Calculated properties

With r²SCAN, we obtain for K<sub>2</sub>Ca(SO<sub>4</sub>)<sub>2</sub> (R-3m) a magnetic moment of 0.00 μB/atom.

Calculations on Ti<sub>4</sub>C<sub>3</sub>Sb<sub>2</sub>(0001) surface (P-3m1) with r²SCAN yield a surface energy of 0.05 J/m2.